According to r²SCAN, V_O + H near the interface of m-HfO2(001) on amorphous SiO2 (0.6 Å deep in a-SiO2, measured from interface 1) (remark: one site in one model; a metastable level in HSE06; the same calculation in HSE06 missed its lab check) has an E(+1/0) − Ev, m-HfO2 of 4.30 eV.